Calculated properties

| crystal | space group | system | method | remark | result | measured |
|---|---|---|---|---|---|---|
| VPt2S3Se3 | Cm | - | LDA | - | largest local spin magnetic moment μ_spin 0.979 Bohr magnetons | - |
| Fe3Pt2Co5 | P4/mmm | - | LDA+SOC | - | largest local spin magnetic moment μ_spin 2.598 Bohr magnetons; maximum absolute m_orb over all atomic sites 0.081 Bohr magnetons | - |
| IrSi4O10 | P4/ncc | lattice parameters set to CoSi4O10 values | BEEF-vdW | - | largest local spin magnetic moment μ_spin 1.821 Bohr magnetons | - |
| SrMnO3 | R-3c | - | HSE06 | not the ground state | largest local spin magnetic moment μ_spin 2.675 Bohr magnetons | SrMnO3 (cubic perovskite, Pm-3m): ordered moment 2.6 μB (for Mn) |
| FeTlO3 | R-3 | shear strain of +1.5% between the [1-100] and [11-20] directions | HSE06 | - | largest local spin magnetic moment μ_spin 2.871 Bohr magnetons | - |
| CeBr3 | Cmcm | - | r²SCAN+D3(BJ) | - | largest local spin magnetic moment μ_spin 0.983 Bohr magnetons | - |
| Ti2I5Br | Cm | - | rVV10 | - | largest local spin magnetic moment μ_spin 0.889 Bohr magnetons | - |
| Pt2FeNi2Si2 | C2/m | ↑↑↓ spin order | HSE06 | doubtful: the cells may be in different spin or electronic states, so their differences needn't come from the stated change | largest local spin magnetic moment μ_spin 2.984 Bohr magnetons; energy relative to the FM-initialized state -67.92 meV per Fe atom | - |